[r2SCAN meta-GGA] triclinic Na1 O5 P1 Te1 in P1̄: volume per atom = 13.1 Å³/atom
[r2SCAN meta-GGA] D019 MoCo3 in P63/mmc, Pb substituting for Co, 1 in 18 (remark: doubtful): energy of substitution = 2.81 eV
[r2SCAN meta-GGA] (112̄0) rhombohedral Ag1 O2 Tl1 surface in R3̄m, 6.9 Å film: ionisation energy = 5.39 eV
[vdW-DF2] Hf2Pt2Se3Te5 in P1, Fe substituting for Pt (site 2 of 2), 1 in 4: DOS within ~0.4 eV of EF = 0.337 states/eV per atom, spin polarization near the Fermi level = -28.72 %, net spin magnetisation per cell = 1.557 Bohr magnetons, largest single-site spin moment (m_max) = 1.678 Bohr magnetons
[DFT (PBEsol)] orthorhombic H2 Li1 Na1 Se2 in Pnn2 (remark: doubtful: the cell and its end members may not have kept one structure): alloy formation enthalpy from the Ama2 parent compounds LiHSe and NaHSe = 32.33 meV/atom
[r2SCAN meta-GGA] hexagonal Ga2 P1 Zr6 in P6̄2m: formation energy = -0.79 eV/atom
[SevenNet-l3i5 (machine-learned potential)] monoclinic Ge1 Mg2 O8 Si2 in C2/m: elastic Debye temperature θD = 656.4 K
[DFT (PBEsol)] hexagonal C1 In1 Ti1 V1 in P6₃mc, neutral In vacancy (Vac_In), 32-atom cell, from the pure elements: defect formation energy = 2.32 eV
[HISS] CaMg2Rh in Pnma, (010) surface, 3.9 Å film: DOS within ~0.2 eV of EF = 0.351 states/eV per atom
[r2SCAN meta-GGA] triclinic Br4 Cl2 Li1 Na1 Pb2 in P1: volume per atom = 29.9 Å³/atom
[PBEsol+DMFT] rhombohedral Ni1 O6 Pb2 Pt1 in R3 (remark: not the ground state): highest long-lived on-site d-electron moment in the paramagnetic (PM) phase = 1.828 Bohr magnetons, maximum instantaneous local moment of a d shell = 1.885 Bohr magnetons
[PET-OMat-S (machine-learned potential)] CuAsSe in Pnma, neutral Se vacancy, 24-atom cell, from the pure elements: defect formation energy = 1.81 eV